Task: estimate the r2SCAN result for tetragonal Rh₂MnSb(112) surface (outermost layer Rh₂MnSb, subsurface Rh₂MnSb).
Answer: local moment on the manganese atoms nearest the surface 4.22 Bohr magnetons

Task: estimate the HSE06 result for a vacancy–F defect pair (Vac_Ga–Fᵢ) in gallium mononitride (remark: v_Ga–F_i(-4) may not be converged; v_Ga–F_i can rearrange into a lower defect).
Answer: total magnetization for charge state q = -4 0 Bohr magnetons

Q: What does r2SCAN give for the (0001) surface of CaTiTeO6 in P312 (ending in half a plane of Ca over 3 O)?
A: The surface energy σ is 0.90 J/m2.

Task: estimate the r²SCAN with HSE06 band edges result for Li on Sr's site in Sr2ScTaO6 in P21/c.
Answer: ZPL (e⁻ capture at q = 0) 4.27 eV, lattice relaxation energy for electron capture by the 0 charge state 1.21 eV, mean phonon energy Eph for capture of an electron by the 0 charge state 54 meV, lower limit of the Huang-Rhys parameter for electron capture at q = 0 22.6, classical CC-diagram barrier to nonradiative electron trapping by a defect of charge 0 1.93 eV and peak emission energy Eem for electron capture at charge 0 (if radiative) 3.06 eV

Q: What does r²SCAN with HSE06 band edges give for N incorporated on the O sublattice in monoclinic lutetium monosilicate in #14 (lattice site 4e (0.29, 0.06, 0.3), growth environment where the defect forms most readily)?
A: The midgap formation energy is 1.59 eV.

Task: estimate the r²SCAN with HSE06 band edges result for Si incorporated on the vanadium sublattice in monoclinic V₂WO₈ in #8 (2a site at (0.38, 0, 0.21)) (remark: further charges may be stable).
Answer: (+3/+2) thermodynamic transition level above the valence band edge 0.25 eV, (+3/+2) thermodynamic transition level below the conduction band edge 2.42 eV, (+2/0) thermodynamic transition level above the valence band edge 1.54 eV, (+2/0) thermodynamic transition level below the conduction band edge 1.13 eV, (0/-1) thermodynamic transition level above the valence band edge 1.57 eV and (0/-1) thermodynamic transition level below the conduction band edge 1.09 eV

Q: What does r²SCAN with HSE06 band edges give for a Si vacancy defect in tetragonal Na₅Pr₄Si₄O₁₆F in #82 (remark: 4f levels left out)?
A: The (+3/+2) thermodynamic transition level above the valence band edge is 0.81 eV, the (+3/+2) thermodynamic transition level below the conduction band edge is 5.43 eV, the (+2/+1) thermodynamic transition level above the valence band edge is 1.58 eV, the (+2/+1) thermodynamic transition level below the conduction band edge is 4.66 eV, the (+1/0) thermodynamic transition level above the valence band edge is 2.03 eV and the (+1/0) thermodynamic transition level below the conduction band edge is 4.21 eV.

Task: estimate the r²SCAN with HSE06 band edges result for a Sn vacancy defect in ordered inverse spinel dizinc stannate in #91 (in the growth limit that most favours this defect) (remark: further charges may be stable).
Answer: formation energy at the VBM for charge state +3 4.45 eV, formation energy at the VBM for charge state +2 4.57 eV, formation energy at the VBM for charge state +1 5.13 eV, formation energy at the VBM for charge state 0 6.27 eV, formation energy at the VBM for charge state -1 8.04 eV and formation energy at the VBM for charge state -2 10.31 eV